formula; case; theory; remark; result
free-standing (110) slab of monoclinic (P21/c) Hf₀.₅Zr₀.₅O₂ with 8 cation layers; hafnium and zirconium occupying alternate planes, 1 H₂O added to each face of the 38 Å² cell; one-shot HSE06 on r2SCAN+rVV10 orbitals and geometries; "not checked against measurements; sensitive to the arrangement of H; the k-mesh can miss a band edge"; "ionisation potential referenced to the higher of the two faces' vacuum levels 7.58 eV; ionization energy of the surface with the lower vacuum level 7.49 eV; electron affinity (EA) at the higher-vacuum-level face 2.05 eV; electron affinity of the surface with the lower vacuum level 1.96 eV; theoretical band gap Eg (counting any surface states) 5.53 eV"
free-standing (110) slab of monoclinic (P21/c) HfO₂ with 8 cation layers; with 1 adsorbed NH₃ per face in a 38 Å² surface unit cell; one-shot HSE06 on r2SCAN+rVV10 orbitals and geometries; "this method missed its lab check; sensitive to the arrangement of H; the k-mesh can miss a band edge"; ionisation energy from the bulk band edge (mean of both faces) 5.59 eV
free-standing (100) slab of monoclinic (P21/c) ZrO₂ with 7 cation layers; clean surface; one-shot HSE06 on r2SCAN+rVV10 orbitals and geometries; "this method missed its lab check; the k-mesh can miss a band edge"; "ionisation energy from the bulk band edge (face with the higher vacuum level) 8.51 eV; ionization energy from the bulk VBM at the surface with the lower vacuum level 8.23 eV"